With DFT (LDA), we obtain for a nanosheet of TaMoSe$_{4}$ (space group Cm) (5 layers) a density of states within about 0.2 eV of the Fermi energy of 0.603 states/eV per atom.